Simulation summary

With HISS, we obtain for SnSbAs$_{2}$ (Cm, no. 8) a N(E) within ~0.2 eV of E$_{F}$ of 0.374 states/eV per atom and a mean Fermi velocity ⟨v$_{F}$⟩ of 10.74 10⁵ m/s.
Calculations on Sc2InTe (R3m) (on the lattice of Sc2InSe) with mBEEF yield a N(E) within ~0.2 eV of E$_{F}$ of 0.677 states/eV per atom.
Calculations on SbSO (I4/mmm, no. 139) (-1% strain applied along the [110] axis) with r2SCAN-L yield a N(E) within ~0.2 eV of E$_{F}$ of 0.070 states/eV per atom.
With HSE06, we obtain for HfZrCSe (P63mc) a N(E) within ~0.2 eV of E$_{F}$ of 0.168 states/eV per atom.
Calculations on Li2Cd2PBi (R3m) with TPSS yield a N(E) within ~0.2 eV of E$_{F}$ of 0.043 states/eV per atom.
Calculations on CuAu I (+1% strain applied along the [100] axis) with PBEsol yield a N(E) within ~0.2 eV of E$_{F}$ of 0.285 states/eV per atom, a mean Fermi velocity ⟨v$_{F}$⟩ of 9.542 10⁵ m/s and a σ (uniaxial, tension positive) of 1.092 GPa.
Calculations on WGeSi (P4/mmm, no. 123) with vdW-DF2 yield a N(E) within ~0.2 eV of E$_{F}$ of 0.261 states/eV per atom, a G$_{H}$ of 122.6 GPa, an aggregate Young's modulus Y (VRH) of 286.6 GPa, a C$_{11}$ of 281.2 GPa, a C$_{12}$ of 90.06 GPa and a C$_{13}$ of 61.00 GPa.
With r²SCAN, we obtain for MnKS$_{2}$ (I$\bar{4}$m2, no. 119) (remark: not the ground state) a N(E) within ~0.2 eV of E$_{F}$ of 0.404 states/eV per atom, a mean Fermi velocity ⟨v$_{F}$⟩ of 3.333 10⁵ m/s, a spin polarisation in the vicinity of the Fermi level of 100 % and a maximum site-projected spin moment of 3.843 Bohr magnetons.